| crystal | symmetry | case | functional | remark | result |
|---|---|---|---|---|---|
| bare Ge(100) slab with buckled Ge–Ge dimers in p(2×2) periodicity | - | reaction SiCl4 → SiCl3* + Cl*, surface cell area 1.28 nm², p = 10 Pa | transition-state theory on rev-vdW-DF2//r2SCAN+rVV10 | this method missed its lab check on sticking probabilities; a lower path may exist; the product can fall back, so it assumes a further step that takes 1 s; with estimated vibrations | log10 of the net turnover frequency in s⁻¹ at 150 °C, neglecting competing reactions -0.7; log10 of the net turnover frequency in s⁻¹ at 250 °C, neglecting competing reactions -0.3; log10 of the net turnover frequency in s⁻¹ at 350 °C, neglecting competing reactions -0.8; log10 of the net turnover frequency in s⁻¹ at 450 °C, neglecting competing reactions -2.1 |
| oxygen vacancy in TaN(001)/amorphous SiO2/TaN(001) capacitor stack with 4.0 nm⁻² of additional oxygen | - | interface #1, 3.9 Å from the electrode's outermost atomic layer, in amorphous SiO2, CN = 2 (Si), 8.0×10¹³/cm² | LAK | one site in one model; in the electrode's N vacancy, the O ends in a void beside the site; not checked against measurements | energy to transfer this site's O into an inner interstitial site of the electrode (negative if energetically favourable) 3.17 eV; E_scav(O), this site → pre-existing V_N in the electrode (negative = exothermic) 3.49 eV |
| amorphous TiO2 with 4.1 OH per nm² | - | reaction O-[C3H9Si]* + HfCl4 → O-HfCl3* + [C3H9Si]Cl at a full inhibitor layer of (dimethylamino)trimethylsilane (bound by SiMe3(NMe2) + H* → SiC3H9* + C2H7N; 3.4 per nm²), less one molecule per cell,, 1.46 nm² cell | optB88-vdW//r2SCAN+rVV10 | not checked against measurements; one patch of a glass that a learned potential made | apparent activation energy relative to the separated reactants -0.03 eV; reaction barrier from the adsorbed state 1.58 eV; reaction energy before product desorption, relative to the separated reactants -0.88 eV; net reaction energy with reactants and products at infinite separation 0.29 eV |
| Ir adatom on a free-standing h-BN monolayer with a 21.8° 5-7 grain boundary with B-B bonds | - | where the adatom comes to rest from above, 2D periodic sheet model with 96 atoms | r2SCAN+rVV10 | the cell has a second, opposite boundary | ε_HOMO relative to E_vac on the atom's side -5.14 eV; LUMO level, with the atom-side vacuum level as zero -3.59 eV |
| chlorine-terminated silicon (111) with one Si-Cl bond per top-layer atom | - | etch step (*Si)3SiCl + MeOH(g) → (*Si)3Si(OCH3) + HCl(g) (MeOH replacing Cl), 1.15 nm² slab model | r2SCAN+rVV10 | not checked against measurements | pre-reaction adsorption energy (negative = favorable) -0.22 eV; reaction energy ΔEr (free reactants → free products) 0.04 eV; energy of the adsorbed products relative to the separated reactants -0.13 eV; desorption energy of the gas-phase product 0.17 eV |
| gaseous MnI(CO)4⁻ | - | doublet, anion of: tetracarbonyliodomanganese | ωB97X-D3(BJ) | - | largest C–Mn–I bond angle 131 deg |
| MgO | Fm-3m | vacancy of Mg, charge +1, spin 3/2, about C2v symmetry, nucleus: Mg with 6 O at 2.06 to 2.13 Å, 2.12 Å from the atom with the most spin, mean of 2 alike | HSE06 | HSE06, which gave the structure, may spread the hole too far; the isotropic part lacks core polarization | A_iso(²⁵Mg) 1.26 MHz; magnesium-25 anisotropic HFCC b defined by A∥ = a_iso + 2b 0.07 MHz |
| clean Ru(0001) | - | reaction HfCl4 → HfCl3* + Cl* at a full inhibitor layer of iodoethane (bound by EtI → C2H4* + I* + ½ H2; 2.5 per nm²), less one molecule per cell,, surface cell area 1.57 nm², p = 10 Pa | transition-state theory on r2SCAN+rVV10 | not checked against measurements; from a constrained structure, not a true saddle; with estimated vibrations | Arrhenius activation energy of the reaction from the adsorbed state at 250 °C 0.59 eV; base-10 logarithm of the Arrhenius A factor for reaction from the adsorbed precursor state in s⁻¹ at 250 °C 13.1; decadic logarithm of the rate coefficient in s⁻¹ for reaction out of the adsorbed state at 250 °C 7.5; base-10 logarithm of the reverse rate coefficient in s⁻¹ at 250 °C 7.9; log10(r_fwd / s⁻¹) per site at 250 °C, reverse reaction neglected 4.1 |
| InGaZnO4 (amorphous, 6.9 surface OH per nm²) | - | Si atom (in Cl4HOSi2; bonded to O, Cl and Si, and to O of the surface) of the adsorbed product of the step O-Si(SiCl3)Cl2* + H2O → O-Si(SiCl3)Cl(OH)* + HCl (earlier: Si2Cl6 binds at O-H and loses Cl as HCl; SiCl3 = trichlorosilyl), adsorbate coverage of 0.86 per nm² | r2SCAN+rVV10 | one small patch, and a learned potential made the glass; the surface is metastable, as it has a lower form; the product may have lower forms | silicon–oxygen bond length 1.60 angstrom; silicon–chlorine bond length 2.11 angstrom; d(Si–Si) 2.33 angstrom; silicon–oxygen bond distance to the surface 1.60 angstrom; height above the topmost non-hydrogen atom of the adsorbate-free surface 0.8 angstrom |
| clean Cu(111) | - | reaction [C4H10O3P]* + Ru(tmm)(CO)3 → [C4H10O3P]Ru(tmm)(CO)2* + CO (Ru(tmm)(CO)3 = tricarbonyl(trimethylenemethane)ruthenium) at a full inhibitor layer of butylphosphonic acid (bound by BuPO3H2 → PC4H10O3* + ½ H2; 5.4 per nm²), slab cell with a surface area of 1.48 nm² | optB88-vdW//r2SCAN+rVV10 | not checked against measurements; from a constrained structure, not a true saddle | apparent activation energy relative to the separated reactants 5.08 eV; reaction barrier from the adsorbed state 5.58 eV |
| hydroxylated m-HfO2(-111) slab with 2.3 singly coordinated and 2.3 bridge-bonded OH groups per nm² of surface | - | S atom (bonded to H and C, and to Hf of the surface; donating an H bond to O) of intact adsorbed BuSH, adsorbate coverage of 0.76 per nm² | HSE06 ΔSCF on r2SCAN+rVV10 geometries | its lab check passed, but had no case like this | BE(S 2p3/2) relative to E_vac of the surface prior to adsorption (single-line experimental calibration) 168.30 eV |
| reaction SbOBr2⁺(g, rearranged) → SbBr2⁺(g) + O(g) | - | - | ωB97M-V//ωB97X-D3(BJ) | not checked against measurements | reaction energy for dissociation at 0 K 2.28 eV |
| substitutional F at the O site in amorphous In2O3 | - | mean over 3 sites with 4 In around the defect's anion, Fermi level at the conduction band minimum, against ½F2 and ½O2 | HSE06 | a learned potential made the glass; not checked against measurements; some sites trap no further electrons | E_form, charge state +1 -1.46 eV |
| isolated system of one neutral calcium atom and one neutral osmium atom | - | vs. Ecm, classical scattering on the repulsive part of V(r), lowest state found | scalar-relativistic MP2 | not checked against measurements; less sure, as one determinant describes the pair poorly; far from CCSD(T), as second order isn't enough | momentum-transport cross section for collisions at 100 eV 4.07 Å²; momentum-transport cross section for collisions at 300 eV 2.63 Å² |
| tantalum (110) surface with a quarter of its top-layer atoms replaced by indium | - | - | r2SCAN+rVV10 | the added element's arrangement is assumed | workfunction 4.57 eV |
| bare Mo(110) | - | reaction aniline → NHPh* + H* (dissociative adsorption), 1.12 nm² cell | r2SCAN+rVV10 | not checked against measurements | adsorption energy prior to reaction, negative for binding -3.47 eV; reaction energy ΔE, separated reactants → product -3.52 eV; energy of the product at the best site found, relative to the separated reactants -4.07 eV |
| zinc-blende InAs | F-43m | P on As's site, neutral, 1e20 defects/cm³ | r2SCAN + T-matrix and Boltzmann transport | this method missed its lab check; the host's gap nearly or wholly closes in this functional | lattice thermal conductivity at 300 K with a boundary scattering length of 20 nm 3.21 W/m·K; lattice thermal conductivity at 300 K with a boundary scattering length of 100 nm 7.15 W/m·K; lattice thermal conductivity at 300 K with a boundary scattering length of 1000 nm 14.7 W/m·K |
| NbO(O2)(OH)2(H2O)2⁻ (aq) | - | pentagonal bipyramidal, singlet, ligand bound by 2 O; ligand, in any protonation state: peroxide | B3LYP-D4/C-PCM with 12 explicit outer waters | - | mean niobium–ligand oxygen bond length 2.006 angstrom; average Nb–O(oxo) bond length 1.768 angstrom; average Nb–O(hydroxide) bond length 2.057 angstrom; average Nb–Ow bond distance 2.357 angstrom; H-bond count with outer waters (solute as donor) 5; number of hydrogen bonds accepted from outer-sphere water molecules 9 |
| low-k OSG hydrolysis in water with H2SO4 assisting (cluster Si(CH3)3-OSiH3, Si-O bond broken) | - | associative route in 1 M pre-associated etchant with 3 extra explicit solvent waters | ωB97M-V/SMD//B3LYP-D4 | this method missed its lab check | Eel(reactant complex) − Eel(separated reactants) -29.9 kJ mol⁻¹; electronic energy of the first saddle point (Si–O bond making with H transfer) relative to the separated-reactant asymptote 31.7 kJ mol⁻¹; relative electronic energy of the adduct intermediate (separated reactants set to zero) 22.4 kJ mol⁻¹; electronic energy of TS2 (Si-O bond cleavage and H transfer) relative to the separated reactants 24.8 kJ mol⁻¹; ΔE_elec of the product complex vs. separated reactants -20.4 kJ mol⁻¹ |
| initially clean Al(111) after adsorption of 10.9 Cl atoms per nm² | - | A = 0.83 nm² per surface cell | r2SCAN+rVV10 | a rebuilt layer, which a real surface needn't reach | nbb,broken per simulation cell 17 |
| gas-phase reaction CH2CHCCH → CH2CCCH + H | - | - | CCSD(T)//PBE0-D3(BJ) | - | enthalpy of reaction at 298 K 423.4 kJ mol⁻¹ |
| monoclinic Ga2O3 | - | Ga vacancy defect neighboring substitutional Ge on the Ga site (Vac_Ga–Ge_Ga), charge -1, spin 1/2, on the Ga site with 4 O at a mean 1.84 Å and the Ga site with 4 O at a mean 1.84 Å, about Cs symmetry, nucleus: Ga with 4 O at 1.84 Å, 4.23 Å from the atom with the most spin | DD-PBE0 on HSE06 geometries | this charge is never the stable one | CQ(⁶⁹Ga) 18.0 MHz; local spin population from Voronoi analysis 0.004 electrons |
| reaction ZnCl2(CO)(g) + e⁻ → ZnCl2⁺(g) + CO(g) + 2e⁻ | - | - | ωB97M-V//ωB97X-D3(BJ) | not checked against measurements | thermochemical threshold at 0 K 11.88 eV |
| intralayer Se_i in freestanding 1L-WSe2 (2H, biaxial strain ε = −2%) | - | - | dielectric-dependent range-separated hybrid r2SCAN | - | charge state with the lowest formation energy at midgap EF 0.00 e; stable charge state, max. 2 e; lowest stable charge state -1 e |
| gaseous WH | - | name: tungsten monohydride | ωB97M-V//ωB97X-D3(BJ) | - | energy change of the cation on relaxation from the neutral geometry -0.01 eV; anion energy change on optimisation from the neutral molecule's geometry 0.00 eV |
| PH3 on the clean, siloxane-closed (0001) surface of α-quartz SiO2 | - | not dissociated, surface concentration 0.70E14 cm-2 | HSE06-D3//r2SCAN+rVV10 | not checked against measurements | adsorption energy (negative if bound) -0.23 eV |
| (110) ZnF2 surface | - | ligand transfer F* + AlCl(CH3)2 → Cl* + AlF(CH3)2, which hands Cl to a top Zn atom (originally bonded to 5 F), A = 1.65 nm² per surface cell | HSE06-D3(BJ)//r2SCAN+rVV10 | r2SCAN+rVV10 missed its lab check on barriers; a higher saddle may lie on the way; a lower path may exist; the product has a lower form | largest cumulative energy rise from any state to a later one on the reaction and desorption pathway 2.11 eV |
| a-InGaZnO (In:Ga:Zn = 1:3:6) | - | O atom (neighbours Ga at 1.86 Å (which has 3 O), Ga at 1.87 Å (4 O), Zn at 1.95 Å (5 O); 3.17 Å from the defect) at an O vacancy (charge +1; the missing O was bonded to 1 In, 1 Ga and 1 Zn; nearest metals Ga at 2.1 Å, In at 2.1 Å, Zn at 2.5 Å, Zn at 3.2 Å and Ga at 3.4 Å) | r2SCAN | a learned potential made the glass; this form is never the stable one in HSE06 | s-projected atomic spin population (PAW sphere) 0.006 electrons; p-projected spin density integrated over the atomic PAW sphere 0.030 electrons |
| the aqueous reaction CH3C(O)OOH + SiH(OH)(AsH2)(SiH3) → CH3COOH + Si(OH)2(AsH2)(SiH3) | - | undissociated molecules at 1 mol/L in pure water, no explicit solvent | DLPNO-CCSD(T)/CBS//B3LYP-D4 plus ωB97M-V/SMD solvation | checked against only a few measurements | Gibbs free energy of reaction at 25 °C -447.4 kJ mol⁻¹ |
| graphene with an adsorbed Bi_6 cluster | - | lowest-energy geometry found, no chemical reaction with the support | PBEsol | the same calculation in r2SCAN+rVV10 missed its lab check | energy per atom to break the cluster up completely into isolated adatoms on the surface 2.35 eV; E_detach (one atom to an isolated adatom) 2.93 eV; E_bind per atom, free-atom reference (positive = stable) 2.39 eV; dissociation energy into adsorbed 4-atom and 2-atom clusters 1.48 eV; dissociation energy into adsorbed 3-atom and 3-atom clusters 3.02 eV |
| ordered Hf0.5Zr0.5O2 | Cmmm | P in an interstitial position (P_i) | r2SCAN with HSE06 band edges | a lower state may be missing; an unsure finite-size correction; the host's gap may be too narrow | transition level (3+/5+) above Ev 2.64 eV; transition level (3+/5+) below Ec 2.65 eV |
| Co substituting for Ru at the Σ3 (112)[1-10] symmetric tilt grain boundary in CsCl-type RuAl | - | 4.59 at/nm² of solute | LDA + Landauer transport | the same calculation in r2SCAN missed its lab check on pure metals' clean boundaries; the solute changed the boundary's structure; what a magnetic solute adds depends strongly on the functional; may not be converged | change in specific resistance relative to the clean grain boundary 0.419 fΩ m²; areal resistance 1.04 fΩ m²; mean electron reflectance 58.7 %; G/A (Landauer) 0.5657 ×10¹⁵ S/m² |